Within DFT-HSE06, Ca4GeTe4S (space group I4) is found to have an atomic volume of 30.3 Å³/atom.
Neutral Pb on the S site in Pb2STe (space group R-3m) (pure-element reservoirs, 32-atom supercell) was studied in DFT-r2SCAN, where its defect formation enthalpy ΔHf equals 3.08 eV.
Ag3Au (space group C2/m) was studied in DFT-r2SCAN, where its DOS within ~0.2 eV of EF equals 0.236 states/eV per atom and its avg. Fermi velocity vF equals 12.97 10⁵ m/s.
An In-for-Cd substitution in Sn2ZnCdRb4 (space group C2/m) (16.7% In-doped) was studied in DFT-HSE06, where its calculated largest eigenvalue gap in the neighborhood of the Fermi level equals 0.435 eV and its calculated ε(lowest unoccupied) − ε(highest occupied) equals 0.000 eV.
Te substituting for Se in beta-InSe (space group P63/mmc) (1 in 16) was studied in vdW-DF2 (remark: doubtful: it includes the strain energy of another functional's geometry), where its substitutional energy equals 0.41 eV.
Within HSE12s, Te substituting for Al in Al2O3 (space group Pbcn) (1 in 16) is found to have a calculated largest eigenvalue gap in the neighborhood of the Fermi level of 2.428 eV, a calculated ε(lowest unoccupied) − ε(highest occupied) of 1.989 eV, a total spin moment per cell of 1 μ_B and a largest single-site spin moment (m_max) of 0.209 μ_B. Experimentally, undoped Al2O3 (phase not stated) has a band gap of 8.8 eV (approximate).
The (10-10) surface of HfMoAs (space group P-62m) (12.2 Å film) was studied in DFT-r2SCAN, where its work function φ equals 3.98 eV.
The (0 0 1) surface plane of TaTi (space group P4/nmm) (12.9-Å-thick slab) was studied in DFT-PBEsol, where its work function φ equals 3.36 eV.